First-principles data

an AuInO2(11-20) slab [P63/mmc, hexagonal] was studied in r2SCAN, where its surface energy equals 1.03 J/m2. Within r2SCAN+rVV10, a BiSbTe3(0001) slab [R3m, rhombohedral] is found to have a surface energy of 0.16 J/m2. Within r2SCAN, a Mg3SSe2(110) slab [Cmc21, orthorhombic] is found to have a surface energy of 0.55 J/m2. The (11-21) surface of Rb3TeSe2 [P-62m] was studied in r2SCAN+rVV10, where its surface energy equals 0.31 J/m2.